r2SCAN+rVV10 run on InP(110) surface carrying 2.7 adsorbed chlorine atoms per nm², with no adsorbates beforehand, reaction 1/2 Cl2(g) → Cl(surface), periodic surface cell, 1.47 nm² in area (remark: this method missed its lab check on metals; a rebuilt layer, which a real surface needn't reach) finished: ΔE_r averaged over coverage from 0 to this value = -1.88 eV, mean energy change of the reaction on going from 1.4 nm⁻² to this coverage = -2.06 eV
rev-vdW-DF2 run on CH on the (0001) surface of ruthenium precovered with 7.9 fluorine atoms per nm², slab area 1.02 × 10⁻¹⁴ cm² per cell finished: closest C(ads)–Ru(surf) contact = 1.99 Å, carbon–hydrogen bond length in the adsorbate = 1.11 Å
DD-PBE0 on HSE06 geometries run on monoclinic HfO₂, Mo_Hf, charge -1, spin 3/2, about C1 symmetry, nucleus: Mo with 6 O at 2.02 to 2.24 Å, part of the defect and with the most spin finished: Voronoi spin population of the atom = 2.433 electrons
a mean-field microkinetic model on optB88-vdW//rev-vdW-DF2 (worse than guessing on published processes) run on thermal ALD cycle [RhCl(PF₃)₂]2/purge/NH₃/purge for Rh growth on Rh(211), doses: 10 Pa for 2 s then 100 Pa for 10 s, with 5 s purges (remark: this model missed its lab check; every site acts as a step edge in the model) finished: maximum deposition temperature within the ALD window, scanned from 50 to 400 °C = 325 °C
RPBE run on Cu_Si substitution at the CSL Σ5 (310)[001] symmetric tilt boundary in CaF2-structured CoSi₂, one solute per 0.89 nm² of boundary area (remark: not checked against measurements) finished: segregation energy at the most stable site, relative to a substitutional site in bulk CoSi₂ (negative = favorable segregation) = -1.04 eV
optB88-vdW on rev-vdW-DF2 geometries run on bare Cu(100), ordered monolayer of the phosphonic acid C12H27O3P (R-PO(OH)2 → RPO3H* + ½ H2, R = dodecyl), 4.51 molecules per nm², 2 per cell (remark: not checked against measurements) finished: reaction energy per molecule relative to the uncoated surface and gas-phase molecules (negative = favorable) = -3.23 eV
DFT-r2SCAN run on interstitial H in amorphous In-Ga oxide (In:Ga = 1:5), charge -1, as a hydroxyl whose O is bonded to Ga at 1.82 Å, Ga at 2.05 Å, with the next O 1.88 Å from H (remark: a learned potential made the glass; this method's wavenumbers just missed their lab check) finished: harmonic wavenumber of the O–H stretching mode = 3464 cm^-1, R_O-H = 0.980 Å, net Bader charge of H = 0.63 e
HSE06+D3(BJ) run on an O dangling bond (backed by two Hf) near the interface of amorphous HfO2 on monolayer MoS2, 1.2 Å into the amorphous HfO2 from interface 1 (remark: one site in one model; this method missed its lab check) finished: effective electron correlation energy, U_eff, of the defect in charge state 0 = -0.46 eV
DFT-PBEsol run on Mn diffusion along the Cu(111)/Ti-terminated TiN(111) coincidence interface, commensurate 4:3 interface supercell, rotated 30°, TiN strained -2.4%/-2.4% (remark: the same calculation in r2SCAN missed its lab check; an idealized interface) finished: energy of substitutional Mn relative to the lowest-energy Mn configuration there = 0.00 eV, energy of the Mn–vacancy complex on Cu sites above the most stable Mn configuration there = 1.06 eV
ωB97M-V//ωB97X-D3(BJ) run on gas-phase dissociative electron attachment e⁻ + WCl5(PMe3) → WCl5⁻ + PMe3 (remark: not checked against measurements; far from the other functionals) finished: minimum energy thermochemically required for the reaction at 0 K = -2.04 eV
RPBE on rescaled r2SCAN geometries run on W (space group Im-3m, #229), unsupported (110) film with a thickness of 1.35 nm, made, 6 monolayers (remark: not checked against measurements) finished: E − E_bulk per atom at 0 K = 0.465 eV/atom, effective surface energy γ_eff at 0 K (excess energy per nominal area) = 3.09 J/m2
ωB97X-D3(BJ) run on transition state of the gas-phase silylation Ir(acac)(cod) + SiH4 → Ir(SiH3)(cod) + Hacac, singlet path, step 1 of 2; Hacac: acetylacetone (enol), acac: acetylacetonate, cod: 1,5-cyclooctadiene finished: imaginary-mode wavenumber (magnitude) = 99 cm^-1, iridium–hydrogen interatomic distance for the additional bond joining the reactants = 2.08 Å, Mayer bond index of the additional Ir–H bond joining the two reactants = 0.14, sum of Hirshfeld charges on the atoms of the first reactant = 0.02 e